Computed values

[r²SCAN with the gap of HSE06, with independent particles] MgSeS (No. 160): max. principal optical refractive index extrapolated to zero photon energy = 2.90, effective single-oscillator energy = 4.8 eV
[r²SCAN with the gap of HSE06, with independent particles] AlSi4C4N (No. 26): max. principal optical refractive index extrapolated to zero photon energy = 2.45, effective single-oscillator energy = 8.4 eV